Calculations on an O atom (neighbours Ga at 1.85 Å (which has 4 O), Zn at 1.98 Å (4 O), Zn at 2.00 Å (4 O), Zn at 2.29 Å (4 O); 2.15 Å from the defect) at an O vacancy (charge +2; the missing O was bonded to 1 Ga and 2 Zn; nearest metals Zn at 1.9 Å, Zn at 2.0 Å, Ga at 2.2 Å, Zn at 3.3 Å and Ga at 3.5 Å) in a-InGaZnO₄ at a low density of 5.24 g/cm³ with r²SCAN ΔSCF (remark: not checked against measurements; a learned potential made the glass; without the cell's charged background, about 0.2 eV higher per unit of positive charge) yield an O 1s core-level binding energy shift relative to the O average in the defect-free film of 0.80 eV.
Calculations on an O atom (bonded to 2 Si at 1.63 Å with an angle of 135°; 4.0 Å from the defect's centre; 4.5 Å into the amorphous SiO2 from the interface) at interstitial H (charge +1; 6.7 Å into the amorphous SiO2 from the interface) in a stack of monoclinic HfO2(001) on amorphous SiO2 with HSE06 ΔSCF (remark: atoms' shifts narrowly missed their lab check; one small model of the interface) yield an O 1s BE shift vs. the same atom without the defect of 0.78 eV.
Calculations on an O atom (bonded to H and C, and to Hf of the surface; donating an H bond to O) of intact adsorbed BuOH on hydroxylated monoclinic HfO₂(1̄11) surface (2.3 terminal OH/nm², 2.3 bridging OH/nm²) (at a coverage of 0.76/nm²) with HSE06 ΔSCF on r²SCAN+rVV10 geometries (remark: not checked against measurements) yield a core-level O 1s binding-energy shift (relative to O bonded to H and C in gaseous BuOH) of -0.70 eV.
With HSE06 ΔSCF on r²SCAN+rVV10 geometries, we obtain for an O atom (in a molecule with no bond to the surface; bonded to C; accepting 2 H bonds from O) of intact adsorbed benzaldehyde on α-cristobalite SiO2(101) with 4.9 single silanols per nm² (coverage 0.61 per nm²) (remark: not checked against measurements) a core-level O 1s binding-energy shift (relative to O bonded to C in gaseous benzaldehyde) of 0.55 eV.
With r²SCAN ΔSCF, we obtain for an O atom (neighbours Ga at 1.94 Å (which has 5 O), In at 2.01 Å (5 O), In at 2.06 Å (4 O); 3.83 Å from the defect) at interstitial H (charge -1; as H on metal; nearest metals In at 1.9 Å, In at 1.9 Å, In at 2.8 Å, In at 3.0 Å and In at 3.3 Å) in amorphous ternary oxide containing indium and gallium in a mole ratio of 2 to 1 (remark: not checked against measurements; a learned potential made the glass; usually not the lowest form at this charge; includes a lasting rearrangement of the glass; without the cell's charged background, about 0.2 eV higher per unit of positive charge) an O 1s core-level binding energy shift relative to the O average in the defect-free film of -0.32 eV.